In-doped wurtzite AlN with In on 16.7% of cation sites, Al40In8N48 SQS (one configuration), (0001) film strained biaxially by -3%, homogeneous +P to -P or reverse switching through the layered hexagonal structure; HSE06 on r²SCAN+rVV10 geometries (remark: not checked against measurements); switching barrier 710.7 meV per formula unit
La-doped wurtzite AlN with La on 8.33% of cation sites, Al44La4N48 SQS (one configuration), (0001) film strained biaxially by +3%, homogeneous +P to -P or reverse switching through the layered hexagonal structure; r²SCAN+rVV10 (remark: not checked against measurements); switching barrier 265.0 meV per formula unit; energy of the reversed state relative to the start, with the dopants left in place 1.0 meV per formula unit; spontaneous polarization (half the charge switched along c) 113.3 μC/cm²